First-principles data

orthorhombic Cu2ZnPbS2Se2 (Fmm2) by PET-OMat-S (machine-learned potential) (remark: without LO-TO splitting) => ω_max(Γ) 277 cm^-1
orthorhombic YSc2GaN4 (Cmmm) by rSCAN (remark: doubtful: it includes the strain energy of another functional's geometry) => formation energy from the elements -1.58 eV atom⁻¹
Cu3Ag (I4/mmm), on the lattice of Cu3In by optB88-vdW => calculated electronic band gap 0.00 eV
Mg3Hg3Se5Te (P3m1) by PET-OMAD-S (machine-learned potential) => bulk modulus K 45 GPa